First-principles data

Calculations on Ta4WC2N3 (space group P3m1) with HSEsol yield a density of states within about 0.4 eV of the Fermi level of 0.223 states/eV per atom.
Calculations on Sr2VInAl2S8 (space group P-42m) with vdW-DF (remark: doubtful) yield a mean electron mass of 1.33 m_e.
Calculations on CsReCl6 (11-20) (space group R-3) (4.7 Å thick film) with HSE12s yield a theoretical band gap of 1.48 eV.
With DFT-r2SCAN, we obtain for Hf3TiMo2C4N2 (space group C2) a theoretical band gap of 0.00 eV.
Calculations on the (010) surface of V3C (space group Pnma) (9.8 Å film) with HISS (remark: doubtful: it includes the strain energy of another functional's geometry) yield a surface energy of 2.94 J/m2.
With DFT-HSE06, we obtain for Ru2ZnAl3 (101) (space group P4/mmm) (8.7 Å thick film) (remark: doubtful: it includes the strain energy of another functional's geometry) a surface energy of 2.43 J/m2.
With DFT-HSE06, we obtain for Zr4NbZn5 (space group P4/mmm) a theoretical band gap of 0.00 eV.
Calculations on CrSb3Se8 (space group R-3m) with PBEsol+DMFT yield a largest lasting moment of a d shell in the paramagnet of 2.824 μB and a largest instantaneous moment of a d shell of 3.150 μB.
With DFT-PBEsol, we obtain for ilmenite-type zinc metasilicate (space group R-3) a theoretical widest gap near the Fermi level of 3.901 eV and a theoretical gap between filled and empty levels of 3.901 eV.
With rVV10, we obtain for a neutral vacancy on the oxygen sublattice (V_O) (site 3 of 3) in barium pyroselenite (space group C2/c) (32-atom cell, μi = μi(pure element)) a defect formation energy of 2.47 eV.
With mBEEF, we obtain for a neutral Mg vacancy in MgPtSn (space group F-43m) (24-atom cell, from the pure elements) (remark: doubtful: it includes the strain energy of another functional's geometry) a defect formation energy of 2.53 eV.
Calculations on palladium substituting for cadmium (Pd_Cd) in Cd2GeAs4 (space group Pnma) (site fraction 1/8) with DFT-r2SCAN (remark: doubtful) yield a theoretical gap between filled and empty levels of 0.000 eV.
Calculations on silver indium ditelluride (space group Pna21) with DFT-HSE06 yield a lattice constant a of 7.900 Å, a lattice constant b of 9.209 Å, a lattice constant c of 7.533 Å, a density of 5.792 g/cm³, a mean distance to the nearest neighbour of 2.803 Å and a shortest distance between two atoms of 2.800 Å. Experimentally, AgInTe2 (chalcopyrite, I-42d) has a density of 6.12 g/cm³ (X-ray).
With PBEsol+SOC, we obtain for a neutral vacancy on the uranium sublattice (V_U) in beta-UCdO4 (24-site supercell) (remark: doubtful: the moment doesn't fit the electron count, so bands are partly filled on this k-mesh) a net spin moment of the cell of 2.258 μB, a largest spin moment on one atom of 0.687 μB and a largest orbital moment on one atom, in size of 0.022 μB.
With PBEsol+DMFT, we obtain for iron substituting for manganese (Fe_Mn) in Mn2Rh3Sb (space group P-3m1) (site fraction 1/12) a largest lasting moment of a d shell in the paramagnet of 3.961 μB and a largest instantaneous moment of a d shell of 4.056 μB.
Calculations on BeZnTe2 (space group I-42d) with DFT-r2SCAN yield a mean electron mass of 0.35 m_e.
Calculations on La2RhPtP2 (11-20) (space group P-6m2) (6.2 Å thick film) with DFT-HSE06 yield a work function of 3.57 eV.
Calculations on Na substituting for Pd in delafossite PdCoO2 (space group R-3m) (1 in 7) with DFT-r2SCAN yield a density of states within about 0.4 eV of the Fermi level of 0.231 states/eV per atom.
With DFT-r2SCAN, we obtain for Ca6ZnAl (100) (space group I4/mmm) (7.9 Å thick film) (remark: doubtful) a density of states within about 0.2 eV of the Fermi level of 0.976 states/eV per atom.
Calculations on Hf2NiGe2 (010) (space group C2/m) (5.9 Å thick film) with DFT (LDA) yield a work function of 4.27 eV.
Calculations on CsBrF6 (space group R-3m) with DFT-HSE06 yield a lattice constant a of 8.110 Å, a lattice constant c of 8.174 Å, a density of 3.496 g/cm³, a mean distance to the nearest neighbour of 2.029 Å and a mean distance from Cs to its 12 nearest neighbours of 3.268 Å.
With SevenNet-l3i5 (machine-learned potential), we obtain for Y6Pd4MgGa (space group I4/mmm) a bulk modulus of 69 GPa.
Calculations on Ti10PdPt (space group C2/m) with PET-OMAD-S (machine-learned potential) yield an energy of formation of -0.29 eV/atom.
Calculations on gold substituting for palladium (Au_Pd) in PdGa5 (space group I4/mcm) (site fraction 1/4) with MS1 (remark: doubtful) yield a density of states within about 0.4 eV of the Fermi level of 0.220 states/eV per atom.